Formula & Theory & γ$_{GB}$ [J m-2] & Interfacial work of separation [J m-2] & Segregation energy E$_{seg}$ [eV per solute] & Energy of segregation of the least tightly bound solute [eV] \\
\hline
Ag Σ5(310) with Y & VASP (PBEsol) & -0.083 & 2.39 & -1.17 & -1.17 \\